We ran r²SCAN on SrRh3Ge2 [Imma] and found that its absorption cross section per unit volume of a small sphere in water from 400 to 700 nm is 21 μm²/μm³ and its absorption cross section per unit volume of a small sphere in water from 700 to 1350 nm is 5.0 μm²/μm³. When Ba2CaMg [Imm2] is calculated with r²SCAN, the local magnetic moment on Ca is 0.07 μ_B and the local magnetic moment on Mg is -0.04 μ_B. When Ti6VS12 [C2/m] is calculated with r²SCAN, the orbital-resolved DOS at EF for Ti 3d (eV⁻¹ per Ti atom) is 0.70, the orbital-resolved DOS at EF for V 3d (eV⁻¹ per V atom) is 0.24 and the orbital-resolved DOS at EF for S 3p (eV⁻¹ per S atom) is 0.072. When BaFe(PO4)F2 [P2_1/c] is calculated with r2SCAN+U, the E_f is -2.92 eV per atom. We ran r²SCAN on Cs2ScPu3O12 [R-3m] and found that its net magnetization is 0.17 μB per atom. We ran r²SCAN on La2YNi2 [Cmmm] and found that its reflectance (λ = 450 nm) is 59 %, its reflectance (λ = 550 nm) is 58 %, its reflectance (λ = 633 nm) is 59 % and its reflectance (λ = 650 nm) is 60 %. We ran r²SCAN on V4CrMn5 [P4/mmm] and found that its reflectance (λ = 450 nm) is 45 %, its reflectance (λ = 550 nm) is 45 %, its reflectance (λ = 633 nm) is 50 % and its reflectance (λ = 650 nm) is 51 %. We ran r2SCAN+rVV10 on Cs2Tm2US6 [C2/m] and found that its average atomic basin volume of cesium from Bader analysis is 37.1 Å^3, its average atomic basin volume of thulium from Bader analysis is 14.5 Å^3, its average atomic basin volume of uranium from Bader analysis is 19.6 Å^3 and its average atomic basin volume of sulfur from Bader analysis is 32.5 Å^3. When NaCa3MgFeSi4O14 [P1] is calculated with r2SCAN+U, the shortest Si–O distance is 1.59 Å, the shortest Fe–O distance is 1.85 Å, the shortest Mg–O distance is 1.92 Å, the shortest Ca–O distance is 2.31 Å and the shortest Na–O distance is 2.43 Å. When TiTa3Se6 [P6_322] is calculated with r²SCAN, the net magnetization is 0.10 μB per atom. When Ta3NiAl2N [Fd-3m] is calculated with r²SCAN, the unsigned quadrupole coupling constant (QCC) of Ni is 4.62 MHz, the highest nuclear quadrupole resonance frequency of nickel is 2.31 MHz, the principal EFG component Vzz at the Al site is 0.32 ×10²¹ V/m², the aluminum electric field gradient (EFG) asymmetry parameter is 0.00, the unsigned quadrupole coupling constant (QCC) of Al is 1.14 MHz and the highest nuclear quadrupole resonance frequency of aluminum is 0.342 MHz. When Y3MgNi2 [P4/mmm] is calculated with r²SCAN, the unscreened plasma energy of the conduction electrons is 4.63 eV, the lowest unscreened intraband plasma energy over electric-field directions is 4.39 eV, the position of the lowest plasmon resonance is 12.01 eV, the localised surface plasmon Q factor (−ε1/ε2) for 633 nm light is 0.09, the solar absorptivity of the opaque material is 42 % and the luminous transmittance T_lum for a 10 nm thin film is 35 %.